{"compound": "a-SiO2 at a surface coverage of 4.1 OH/nm²", "system": "reaction O-H* + O-SiHMe(OEt)* → (O)2SiHMe* + EtOH (later ligand exchange; following O-H* + SiHMe(OEt)2 → O-SiHMe(OEt)* + EtOH; the grafted Si is bonded to one O of the surface), slab area 1.45 nm² per cell", "method": "transition-state theory on HSE06-D3(BJ)//r2SCAN+rVV10 with a CCSD(T) cluster correction", "remark": "r2SCAN+rVV10 missed its lab check on barriers; one patch of a glass that a learned potential made; the reference surface relaxed to a lower form", "common logarithm of the barrier-crossing rate coefficient in s⁻¹ at 100 °C": -8.1, "common logarithm of the barrier-crossing rate coefficient in s⁻¹ at 200 °C": -3.9, "common logarithm of the barrier-crossing rate coefficient in s⁻¹ at 300 °C": -1.2, "common logarithm of the barrier-crossing rate coefficient in s⁻¹ at 400 °C": 0.7}